{"compound": "amorphous In-Zn oxide (In:Zn = 1:3)", "system": "Zn atom (with a share of the trapped electrons; neighbours O at 1.93 and 2.04 Å; nearest metal Zn at 2.48 Å; 2.03 Å from the defect) at an O vacancy holding one H (charge -1; as H on metal; the missing O was bonded to 1 In and 3 Zn; nearest metals Zn at 1.9 Å, Zn at 2.0 Å, Zn at 2.1 Å, In at 2.1 Å and Zn at 3.0 Å)", "method": "r2SCAN", "remark": "a learned potential made the glass; it may ionize in a larger cell; metals trap two of the electrons, and in HSE06 such forms are almost never as stable as charge +1", "increase in s-electron count within the atomic sphere relative to the same atom without the defect": 0.10}
{"compound": "step in which adsorbed CCHCHCHO and adsorbed O react to give adsorbed CCHCHCO and adsorbed OH on Ru(101̄1)", "method": "rev-vdW-DF2", "stretched C-H bond length in the TS geometry (bond breaking) [angstrom]": 1.46, "H-O bond length in the transition state (forming bond) [angstrom]": 1.31, "ν_imag of the transition state (magnitude, slab frozen) [cm-1]": 1621, "net Bader charge of the adsorbate at the transition state [e]": -1.83, "ZPE difference between transition state and initial state [eV]": -0.16}
{"compound": "SiClCH₃* ⟶ SiCH₃* + Cl* dissociation on the mixed Ru/Si-terminated (110) facet of RuSi (CsCl type)", "method": "rev-vdW-DF2", "remark": "this method missed its lab check; the top lies below the separated reactants or products", "reaction barrier measured from the adsorbed reactant [eV]": 0.46}
{"compound": "HfSiO₄ glass", "system": "reaction Hf-O + NH3 → Hf-NH2 + H-O of one molecule with one Hf-O bond, breaking one 1.97 Å bond picked so that both TS and product lie low in energy, where the target Hf has 6 bonds to O and the outgoing O has 2 to Hf meeting at 107°", "method": "r²SCAN+rVV10", "remark": "a learned potential made the glass; other bonds change too; the attacked bond doesn't fully break", "ΔZPE‡ relative to the separated gas molecule and glass host [eV]": -0.01, "reaction-energy zero-point correction ΔZPE (free gas and pristine glass as reference) [eV]": 0.09}
{"compound": "ordered Ga₀.₁₂₅Al₀.₈₇₅N", "space_group": "Cm, no. 8", "system": "Zn incorporated on the Al sublattice (Zn_Al), ordered alloy, Wyckoff position 2a, neighbors: 4 N, mean distance 1.90 Å, optimal growth conditions for incorporation on this site, element-referenced chemical potentials Zn: 0 eV, Al: -2.23 eV", "method": "r²SCAN with HSE06 band edges + a polaron self-interaction correction", "remark": "not checked against measurements", "formation energy E_f of the defect with charge 0 for a Fermi level at the top of the valence band [eV]": 2.53}
{"compound": "isolated C⁰–Sr⁰ atom pair", "system": "lowest-energy state found, with respect to the isolated atoms", "method": "scalar-relativistic PBE0", "remark": "not checked against measurements", "interaction energy at a separation of 0.125 Å [eV]": 10661.2, "interaction energy at a separation of 0.15 Å [eV]": 7687.3, "interaction energy at a separation of 0.2 Å [eV]": 4457.3, "interaction energy at a separation of 0.25 Å [eV]": 2886.5, "interaction energy at a separation of 0.3 Å [eV]": 1959.9, "interaction energy at a separation of 0.35 Å [eV]": 1350.0}
{"compound": "nitrided Si(001)/SiO₂ stack", "system": "O atom (bonded to 2 Si at 1.61 to 1.64 Å with an angle of 149°; 2.0 Å from the defect's centre; 0.3 Å into the amorphous SiO2 from the interface) at a regular Si-Si bond with added 2 H (charge 0; 1.3 Å into the Si from the interface) in a stack", "method": "HSE06 ΔSCF", "remark": "atoms' shifts narrowly missed their lab check; one small model of the interface", "E_B − ⟨E_B⟩ for O 1s (average taken inside the amorphous SiO₂ without the defect) [eV]": -0.60}
{"compound": "wurtzite CdS", "system": "C incorporated on the S sublattice (C_S)", "method": "DD-RSH-CAM", "remark": "a charge may not be stable; a further charge may be stable", "lowest stable charge state [e]": -2}
{"compound": "bare TiN (100) substrate", "system": "C atom (bonded to H, 2 C and Ru; one of 4 alike) of intact adsorbed tricarbonyl(1,3-cyclohexadiene)ruthenium, at a coverage of 0.86/nm²", "method": "PBEsol ΔSCF on r²SCAN+rVV10 geometries", "remark": "not checked against measurements; the hole is probably overscreened in this small cell; a charge-transfer final state, so the main line may lie higher", "core-level C 1s binding-energy shift (relative to C bonded to H, 2 C and Ru in gaseous Ru(chd)(CO)3, 1.43, 1.51 and 2.22 Å from its heavy neighbours, after adding the adsorbate-free surface's work function) [eV]": -2.61}
{"compound": "gas-phase DEA reaction RuO₃F₂ + e⁻ → RuO₂F₂ + O⁻", "method": "PBE0-D3(BJ)//ωB97X-D3(BJ)", "remark": "not checked against measurements", "thermodynamic energy threshold E_thr at 0 K [eV]": 0.47}
{"compound": "Si–N bond scission by NH₄⁺/HF₂⁻ in water for the SiF₃-N(SiH₃)₂ cluster model of silicon nitride", "system": "explicit solvation by 3 extra waters, 1 molar etchant in preassociated form, associative channel, distinct from the lowest channel identified", "method": "PBE0-D3(BJ)/SMD//B3LYP-D4", "remark": "this method missed its lab check; rough, as a constrained structure stands in for a saddle; ωB97M-V's Si-N barriers are far below those from measured etch rates", "Gibbs energy of activation at 25 °C taken as the largest increase from the reactants or any preceding minimum [kJ mol⁻¹]": 40.7}
{"compound": "the gas-phase ion-pair formation e⁻ + OH → O⁻ + H⁺ + e⁻", "method": "CCSD(T)//ωB97X-D3(BJ)", "remark": "not checked against measurements", "thermodynamic energy threshold E_thr at 0 K [eV]": 16.55}
{"compound": "CHCC on Mo(321)", "method": "RPBE//rev-vdW-DF2", "remark": "the same calculation in rev-vdW-DF2 missed its lab check", "formation energy relative to CH₄(g) and H₂(g) [eV]": 3.28}
{"compound": "C", "space_group": "Fd-3m", "system": "interstitial B, charge +1, Cs but nearly C2v symmetry, local vibrational mode: the 2nd highest of 2", "method": "r2SCAN", "remark": "the structure may be metastable in r2SCAN", "mode kinetic energy fraction on the defect B": 0.43, "fractional contribution to the mode kinetic energy from a C neighbour 1.44 Å away from the B of the defect": 0.35, "fractional contribution to the mode kinetic energy from a C neighbour 1.47 Å away from the B of the defect": 0.16, "fractional contribution to the mode kinetic energy from a C neighbour 1.32 Å away from the B of the defect": 0.02, "angle between ⟨110⟩ and the displacement of the defect B atom [degrees]": 6}
{"compound": "wurtzite GaN", "space_group": "P63mc", "system": "As on Ga's site, neutral, 1e20 defects/cm³, averaged over directions", "method": "HSE06 (partly with r²SCAN force constants) + T-matrix and Boltzmann transport", "remark": "the same calculation in r2SCAN missed its lab check", "relative decrease in lattice thermal conductivity κ_L at 300 K [%]": 51, "300 K thermal resistivity rise due to defects [m K/kW]": 4.3}
{"compound": "180° ferroelectric domain wall lying in the (213̄0) plane of wurtzite Zn₀.₇₅₀Mg₀.₂₅₀O", "system": "IDB*, kink density 1 per 2.5 cells, wall displacement via kink migration, single random-alloy realization, 216 sites", "method": "r²SCAN+rVV10", "cell length a (monodomain) [angstrom]": 3.235, "single-domain lattice parameter c [angstrom]": 5.169}
{"compound": "an isolated pair of neutral Li and S atoms", "system": "lowest electronic state found, spin-unrestricted", "method": "scalar-relativistic r²SCAN", "net number of unpaired electrons at 0.6 Å": 1, "net number of unpaired electrons at 0.7 Å": 1, "net number of unpaired electrons at 0.8 Å": 1, "net number of unpaired electrons at 0.9 Å": 1, "net number of unpaired electrons at 1 Å": 1, "net number of unpaired electrons at 1.1 Å": 1}
{"compound": "clean Rh(111)", "system": "ordered monolayer of the phosphonic acid C12H27O3P (R-PO(OH)2 → RPO3H* + ½ H2, R = dodecyl), 4.02 molecules/nm², 1 per cell", "method": "r²SCAN+rVV10 on rev-vdW-DF2 geometries", "remark": "this kind of calculation missed its lab check; such changes were mostly too negative", "work function shift ΔΦ on coating [eV]": -1.80}
{"compound": "monoclinic ZrO₂", "space_group": "P2₁/c, no. 14", "system": "Si incorporated on the Zr sublattice (Si_Zr), charge +1, spin 1/2, about C1 symmetry, nucleus: O with 2 Zr at 2.08 to 2.12 Å and 1 O at 2.38 Å, with the most spin", "method": "r²SCAN on HSE06 geometries", "nuclear quadrupole coupling constant of ¹⁷O [MHz]": -12.4, "spin-up minus spin-down electron count in the atom's Voronoi cell [electrons]": 0.757}
{"compound": "one manganese atom on an unsupported, defect-free monolayer of 1H-MoTe₂", "method": "HSE06+rVV10 on r²SCAN+rVV10 geometries", "remark": "not checked against measurements; a trap on the path costs more to leave", "trans-sheet penetration energy barrier measured from the as-landed position [eV]": 1.13}
{"compound": "amorphous In-Ga-Zn oxide (In:Ga:Zn = 3:1:1)", "system": "O atom (bonded to 2 In, 1 Ga and 1 Zn; to 1 In, 1 Ga and 1 Zn without the defect; 3.17 Å from the defect) at interstitial H (charge -1; as a hydroxyl; nearest metals In at 2.7 Å, In at 2.8 Å, In at 2.9 Å, Ga at 2.9 Å and Zn at 3.1 Å)", "method": "LAK on r²SCAN geometries", "remark": "such values missed their lab check; a learned potential made the glass; it may ionize in a larger cell; metals trap two of the electrons, and in HSE06 such forms are almost never as stable as charge +1; includes a lasting rearrangement of the glass; the sign means little, as η is near 1", "¹⁷O quadrupole coupling constant (C_Q) [MHz]": 3.55}
{"compound": "I-loss channel forming HfCl₃⁻ in DEA to gaseous HfCl₃I", "method": "B2GP-PLYP-D3(BJ)//ωB97X-D3(BJ)", "remark": "not checked against measurements", "thermodynamic energy threshold E_thr at 0 K [eV]": 2.50}
{"compound": "2H-MoS2", "space_group": "P63/mmc", "system": "Ag on Mo's site", "method": "HSE06", "nearest-neighbor Ag-S distance (charge state 0) [angstrom]": 2.47, "silver displacement from the lattice site in the 0 charge state [angstrom]": 0.19, "nearest-neighbor Ag-S distance (charge state -1) [angstrom]": 2.46, "silver displacement from the lattice site in the -1 charge state [angstrom]": 0.29, "nearest-neighbor Ag-S distance (charge state -2) [angstrom]": 2.49, "silver displacement from the lattice site in the -2 charge state [angstrom]": 0.28}
{"compound": "adsorbed CF₃COOH on unpassivated Ge(100) with a p(2×2) buckled-dimer reconstruction", "system": "molecularly adsorbed at 0.78 per nm²", "method": "ωB97M-V//r²SCAN+rVV10", "remark": "the same calculation in r2SCAN+rVV10 missed its lab check", "binding energy to the surface (negative if bound) [eV]": -1.06}